RPBE ΔSCF on r2SCAN+rVV10 geometries predicts that a Br atom (bonded to H, and to 2 Mo of the surface) of intact adsorbed HBr on bare Mo(110) surface (coverage 0.89 per nm²) (remark: not checked against measurements; at best metastable, as a reacted form is lower) has a core-level Br 3d5/2 binding-energy shift (relative to Br bonded to H in gaseous HBr, after adding the adsorbate-free surface's work function) of -1.94 eV.
transition-state theory on HSE06-D3(BJ)//r2SCAN+rVV10 predicts that the reaction Al (adatom) + Ga (top layer) → Al (top layer) + Ga (adatom) (an adatom's exchange into the top layer) on clean GaAs(110) (1.35 nm² cell) (remark: not checked against measurements) has a log10 of the rate constant of crossing the barrier in s⁻¹ (400 °C) of 6.3, a log10 of the rate constant of crossing the barrier in s⁻¹ (550 °C) of 7.5 and a log10 of the rate constant of crossing the barrier in s⁻¹ (700 °C) of 8.4.
PBEsol on r2SCAN+rVV10 geometries gives a shorted capacitor of tetragonal (P4mm) BaTiO3 (001) between RuO2-ended SrRuO3(001) electrodes (17 cation planes thick, ending in BaO, cubic perovskite SrRuO3 strained to fit the film, abrupt single-domain model, with Pb in place of all the outermost cations at its top interface) (remark: not checked against measurements; sensitive to spin; a band edge may be pinned at the Fermi level; a band edge is near the Fermi level in r2SCAN+rVV10, so carriers may spill into the film) a difference between the polarities in the two interfaces' mean electron barrier (polarized up minus down) of 0.11 eV.
r2SCAN-D4//ωB97X-D3(BJ) gives gaseous Ru(iPrCp) (name: (isopropylcyclopentadienyl)ruthenium) (remark: not checked against measurements) an adiabatic ionization energy of 5.47 eV and a vertical electron affinity of 0.61 eV.
r2SCAN predicts that an O atom (neighbours Ga at 1.84 Å (which has 4 O), Ga at 1.86 Å (3 O), Ga at 1.94 Å (5 O); 3.21 Å from the defect) at an O vacancy holding one H (charge 0; as H on metal; the missing O was bonded to 3 Ga; nearest metals Ga at 1.6 Å, Ga at 1.8 Å, Ga at 2.0 Å, Ga at 3.5 Å and Ga at 3.5 Å) in Ga-Zn-O in the amorphous phase (Ga:Zn at. ratio 5:1) (remark: not checked against measurements; a learned potential made the glass; the structure isn't a minimum in HSE06; this form is never the stable one in HSE06) has an isotropic ¹⁷O hyperfine coupling of -39.6 MHz, a principal ¹⁷O hyperfine value (smallest in size) of -26.2 MHz, a principal ¹⁷O hyperfine value (middle in size) of -26.3 MHz and a principal ¹⁷O hyperfine value (largest in size) of -66.4 MHz.
TASK predicts that a near-interface Si vacancy in SiO$_{2}$/Si$_{0.75}$Ge$_{0.25}$(001) with the Si$_{0.75}$Ge$_{0.25}$ strained to match Si (4.8 Å into the Si0.75Ge0.25 from interface 2, at a site bonded to 1 Ge + 3 Si) (remark: one site in one model; a nearby site is lower; a lower state of another sort isn't counted; includes a wider rearrangement of the stack; the same calculation in HSE06 missed its lab check) has a transition level above valence band of Si0.75Ge0.25 (-1/-2) of 0.79 eV.
r2SCAN gives an In atom (bonded to 6 O; 3.30 Å from the defect) at an O vacancy holding two H (charge 0; as two H on metals; the missing O was bonded to 1 In and 2 Zn; nearest metals Zn at 2.2 Å, In at 2.2 Å, Zn at 2.4 Å, In at 2.9 Å and Zn at 3.2 Å) in amorphous 2:1:3 indium-gallium-zinc oxide (remark: such values missed their lab check, which had only other elements; a learned potential made the glass) a quadrupole coupling C_Q of ¹¹⁵In of -148 MHz and a field-gradient asymmetry η of 0.55.
r2SCAN gives Pca2₁ ZrO$_{2}$ with 6.25% Gd on cation sites, compensated by vacancies on 1.56% of O sites ((111) film at 0% biaxial strain, one quasi-random Zr30Gd2O63 cell) (remark: not checked against measurements) a lattice constant a of 5.288 Å, a lattice constant b of 5.098 Å and a lattice constant c of 5.150 Å.